DFT-r2SCAN gives Sr3CdIrO6 (space group #167) an electric field gradient (EFG) Vzz at iridium nuclei of -27.3 ×10²¹ V/m², a η of the EFG at Ir of 0.16, a modulus of the iridium nuclear quadrupole coupling e²Qq/h of 539 MHz and a highest Ir NQR frequency of 271 MHz. r²SCAN+SOC predicts that Ti2VIn (space group P4/mmm) has an orbital moment of Ti for a-axis magnetisation of -0.008 μ_B. HSE06+SOC gives SrLa2Ta2N6 (space group #139) a thermopower of the undoped material at 600 K assuming DOS-proportional scattering of -17 μV K⁻¹. r²SCAN+SOC predicts that CoP (space group Pnma) has a magnetocrystalline anisotropy K of 0.015 MJ/m³ and a magnetic anisotropy ΔE of 0.0022 meV per magnetic atom. HSE06+SOC predicts that positive charge carriers (holes) in hexagonal sodium bismuthide (space group #194) has a S (900 K, doping 1e+19 cm⁻³) of -15 μV K⁻¹. DFT-r2SCAN predicts that BaSr2CaRh (space group #123) has an electric field gradient (EFG) Vzz at rhodium nuclei of 0.03 ×10²¹ V/m². r²SCAN+SOC gives ScMn3Ni8 (space group #156) a magnetocrystalline anisotropy K of 0.60 MJ/m³, a magnetic anisotropy ΔE of 0.051 meV per magnetic atom, a μ₀H_a of 1.2 T, a dimensionless magnetic hardness (κ) of 0.69 and a theoretical (BH)_max of 317 kJ/m³. r²SCAN+SOC predicts that Sc5Co2RhIn2 (space group P4/mbm) has an orbital moment per Co atom (M ∥ c) of 0.027 μ_B. DFT-HSE06 predicts that the complex formed by an O-site vacancy and La-site Ca in rhombohedral LAO (space group #167) (remark: a level of Ca_La–v_O may be missing) has a (2+/+) charge transition level above the VBM of 0.04 eV, a (2+/+) charge transition level below the CBM of 5.43 eV, a (+/0) charge transition level above the VBM of 3.81 eV, a donor ionization energy (+/0) of 1.65 eV, an acceptor ionization energy (0/-) of 4.14 eV and a (0/-) charge transition level below the CBM of 1.32 eV. DFT-r2SCAN predicts that Rh2O3 (space group Pbcn) has an electron polaron mass of 1.4 m_e and an effective mass of the hole polaron of 3.0 m_e. r²SCAN+rVV10 gives LiAg2IrF8 (space group #10) a magnitude of the Ir spin magnetic moment with spin-orbit coupling of 0.28 μ_B. r²SCAN+SOC predicts that electrons in Sb2Te2Se (space group R3m) (remark: The undoped crystal's own electrons and holes change the coefficient by 10 μV/K or more up to 10¹⁸ per cm³ at 300 K, up to 10¹⁹ at 600 K and up to 10²⁰ at 900 K, and the second set's often at heavier doping and lower temperature too. Those values, of which some even have their sign reversed, hang on the gap, and on giving electrons and holes the same relaxation time. r2SCAN usually makes a gap too narrow. HSE06 gives these bands a gap of 0.28 eV) has a peak thermoelectric power factor per relaxation time at 600 K for a thermopower magnitude of 100 μV/K or more of 45 ×10¹⁰ W/(m K² s).